DFT results

(101) surface of α-cristobalite SiO2 with 4.9 Q³ silanols/nm², band of the rock of CH3 bonded to C (mixed with the C-C stretch of CH3 bonded to C; 2 modes per cell) at the reacting site after the step O-H* + Ru(EtCp)(dmpd) → O-Ru(EtCp)* + Hdmpd (dmpd = 2,4-dimethylpentadienyl), 1.6 nm² cell; rev-vdW-DF2 (remark: not checked against measurements; the product may have lower forms); IR intensity per cell with the field normal to the surface: 1.4 km/mol